CoFeLa₂Ge₄ [Pm] by LDA → density of states within about 0.4 eV of the Fermi level 0.897 states/eV per atom, largest spin moment on one atom 0.000 μB
Y<sub>8</sub>Si<sub>5</sub>As [I-4], neutral yttrium-site vacancy (V<sub>Y</sub>) (site 2 of 2), 28-atom cell by r2SCAN+SOC → density of states within about 0.4 eV of the Fermi level 0.346 states/eV per atom
Mg4La4Bi3SbO2 [Amm2] by r2SCAN → density of states within about 0.4 eV of the Fermi level 0.437 states/eV per atom, energy of mixing from Mg2La2Sb2O and Mg2La2Bi2O in the I4/mmm structure 1.087 meV/atom
W<sub>7</sub>Mo [Im-3m] by LDA → density of states within about 0.4 eV of the Fermi level 0.510 states/eV per atom